Simulation summary

crystal & system & theory & remark & result \\
\hline
hexagonal La$_{2}$O$_{3}$ & migration of the Ag interstitial, path: the lowest for long-range travel within one plane, charge +1 & r2SCAN & not checked against measurements & migration barrier 0.85 eV; migration volume (positive if pressure raises the barrier) 16.6 Å^3; rate of change of the diffusion barrier with equibiaxial tensile strain in the (001) plane 82 meV/%; min. dE_m/dε over orientations (uniaxial stress ∥ [100], tensile ε > 0) -22 meV/%; highest change in migration barrier per unit tensile strain over all orientations, uniaxial stress along [100] 92 meV/% \\
the gas-phase dissociative ionization e⁻ + CoFCl → CoCl + F⁺ + 2 e⁻ & - & ωB97M-V//ωB97X-D3(BJ) & not checked against measurements & thermochemical reaction threshold ΔE(0 K) 22.39 eV \\